HfPd7 in Fm-3m, (111) surface | r2SCAN meta-GGA | E_surf: 1.58 J/m2
Mg3Nb6O11 in P-3m1 | HSE06 hybrid DFT | theoretical min. direct gap: 1.69 eV | theoretical electronic band gap E_g with SOC included: 1.20 eV
Cs2LaSb4O12F in R-3 | r²SCAN+rVV10 | net magnetization: 0.00 Bohr magnetons per atom
Mg2Be3Te5 in P21, no. 4 | HSE06 hybrid DFT | theoretical VBM–CBM gap: 3.14 eV
alpha-copper nitrate | a search for other structures (r²SCAN+U+rVV10, from learned potentials' guesses) | energy above this phase of the most stable alternative polymorph from a structure search: -2 meV per atom
La3Ni in Pnma, no. 62 | r2SCAN meta-GGA | V/N: 30.5 Å^3/atom
Li2Y14IrO14I7Br12 in P-1, no. 2 | r2SCAN meta-GGA | formation energy from the elements: -2.77 eV per atom
CoCuZn2Sb2 in I-42d, (112) surface | RPBE (remark: relaxed again to a volume 9% larger than its try's) | H adsorption energy (RPBE): -0.31 eV